Calculated properties

transition-state theory on PBEsol with r2SCAN+rVV10's prefactor run on single Co adatom on Cu(111) with 0.25 ML Zn substituted into the top layer (remark: not checked against measurements; the added element's arrangement is assumed) finished: adatom hop rate per path along the easy diffusion direction at 25 °C = 1.6e+09 s⁻¹, adatom hop rate per path along the easy diffusion direction at 100 °C = 6.7e+09 s⁻¹, adatom hop rate per path along the easy diffusion direction at 250 °C = 3.5e+10 s⁻¹, adatom hop rate per path along the easy diffusion direction at 400 °C = 8.8e+10 s⁻¹
transition-state theory on PBEsol run on a single Al adatom on Al(111) with Mo in a quarter of its top layer (remark: not checked against measurements; the added element's arrangement is assumed) finished: adatom hop rate per path along the easy diffusion direction at 25 °C = 1900 s⁻¹, adatom hop rate per path along the easy diffusion direction at 100 °C = 140000 s⁻¹, adatom hop rate per path along the easy diffusion direction at 250 °C = 1.8e+07 s⁻¹, adatom hop rate per path along the easy diffusion direction at 400 °C = 2.6e+08 s⁻¹